Computed values

Q: What does r2SCAN+rVV10 give for Pd(111) deposited on C49-structured TiSi2(111) (remark: this method failed its lab check)?
A: The ideal work of separation (W_sep) is 4.16 J m⁻², the interfacial work of adhesion (bounded above by 2γ of the metal) is 3.78 J m⁻² and the contact angle (CA) is 0 °.

Q: What does r2SCAN+rVV10 give for Cmcm ScSi(010) on F-43m NbFeSb(110)?
A: The minimum distance across the interface d_min is 2.44 Å and the interfacial dipole is -1.43 eV.

Q: What does r2SCAN+rVV10 give for the monoclinic V2O5(001)/tetragonal Ba2PbO4(112) interface?
A: The separation work is 0.51 J m⁻², the minimum distance across the interface d_min is 2.55 Å and the interfacial dipole is 1.91 eV.

Q: What does r2SCAN+rVV10 give for CuPd(110) deposited on diamond-structured C(111)?
A: The equilibrium interfacial distance d_0 is 2.11 Å.

Q: What does r2SCAN+rVV10 give for the hexagonal HfB2(10-11)/cubic AlAs(110) interface (remark: this method failed a lab check: work of separation)?
A: The separation work is 1.84 J m⁻².

Q: What does r2SCAN+rVV10 with HSE06 band edges give for hexagonal InGaO3(0001) deposited on monoclinic Nb2O5(100)?
A: The valence band offset E_v(film) − E_v(substrate) is -0.33 eV and the conduction band offset E_c(film) − E_c(substrate) is -1.14 eV.

Task: estimate the r2SCAN+rVV10 result for the SiC(111)B (F-43m)/cubic GaN(111)A interface, fit 3.
Answer: separation work 6.62 J m⁻², closest atomic contact across the interface 1.94 Å and interfacial dipole 0.21 eV

Task: estimate the r2SCAN+rVV10 with HSE06 band edges result for Pm-3m LaB6(111) on P63mc ZnO(11-20) (remark: this method failed a lab check: a barrier's change between two metals on one substrate).
Answer: n-type barrier height -0.09 eV and p-type barrier height 2.61 eV

Q: What does r2SCAN with HSE06 band edges give for a film of largely disordered ZnZr on a-HfO2, interfacial oxygen 4.5 nm⁻² (remark: a learned potential made the glass; doubtful)?
A: The p-type barrier height is 4.305 eV.

Q: What does HSE06 give for F-43m GaP(110) on P-4m2 AlInP2(100) [zincblende (110)], fit 3 (remark: this method missed its lab check)?
A: The valence band offset E_v(film) − E_v(substrate) is 0.10 eV and the conduction band offset E_c(film) − E_c(substrate) is 0.13 eV.

Q: What does r2SCAN+rVV10 give for P-3m1 Ca(OH)2(0001) on Fm-3m Pd(111) (remark: this method missed its lab check)?
A: The out-of-plane static dielectric constant of the film material (bulk value) is 4.34 and the bulk high-frequency dielectric constant of the film material along the film normal is 2.49.

Q: What does r2SCAN with hybrid band edges give for a-Be0.7Mg0.3O0.73N0.18/InAs (remark: a learned potential made the glass; this method failed its lab check)?
A: The ΔE_c (insulator relative to the semiconductor) is 3.665 eV and the ΔE_v (hole barrier) is 1.927 eV.